{"compound": "Sc2Se2S", "space_group": "#12", "method": "r2SCAN+rVV10", "net spin moment [μB per atom]": 0.00}
{"compound": "YFe2Al", "space_group": "R-3m", "method": "DFT-r2SCAN", "net spin moment [μB per atom]": 0.00}
{"compound": "gamma-BeNa2F4", "method": "r2SCAN+rVV10", "net spin moment [μB per atom]": 0.00}
{"compound": "VPtO4", "space_group": "#109", "method": "DFT-r2SCAN", "net spin moment [μB per atom]": 0.00}
{"compound": "Ru3MnTi4", "space_group": "#123", "method": "DFT-r2SCAN", "remark": "the magnetic order is undecided", "net spin moment [μB per atom]": 0.13}
{"compound": "CuPd4Fe3", "space_group": "#123", "method": "DFT-r2SCAN", "net spin moment [μB per atom]": 1.38}
{"compound": "NiCrTiS4", "space_group": "Imma", "method": "DFT-r2SCAN", "net spin moment [μB per atom]": 0.28}
{"compound": "CoLaC2", "space_group": "#38", "method": "DFT-r2SCAN", "net spin moment [μB per atom]": 0.00}
{"compound": "SiSeS", "space_group": "P21/c", "method": "r2SCAN+rVV10", "net spin moment [μB per atom]": 0.00}
{"compound": "AlSi2P", "space_group": "#122", "method": "DFT-r2SCAN", "net spin moment [μB per atom]": 0.00}
{"compound": "In2Te", "space_group": "Pnma", "method": "r2SCAN+rVV10", "net spin moment [μB per atom]": 0.00}
{"compound": "P", "space_group": "P63/mmc", "method": "DFT-r2SCAN", "net spin moment [μB per atom]": 0.00}
{"compound": "CuFeO3", "space_group": "R-3", "method": "HSEsol", "net spin moment [μB per atom]": 0.60}
{"compound": "Ca3PBr3", "space_group": "#221", "method": "r2SCAN+rVV10", "net spin moment [μB per atom]": 0.00}
{"compound": "ScKSiO4", "space_group": "#62", "method": "DFT-r2SCAN", "net spin moment [μB per atom]": 0.00}
{"compound": "CaPb7", "space_group": "Fm-3m", "method": "DFT-r2SCAN", "net spin moment [μB per atom]": 0.00}